At the AM05 level, B2 ScAl shows a V/N of 19 A^3/atom. At the LDA level, KScTe2 (space group R-3m) shows a directionally averaged hole effective mass (harmonic mean) of 0.246 m_0, a G_VRH of 22.84 GPa, a Young's modulus (Voigt–Reuss–Hill average) of 56.78 GPa, a second-order elastic constant C11 of 71.21 GPa and a second-order elastic constant C12 of 19.42 GPa.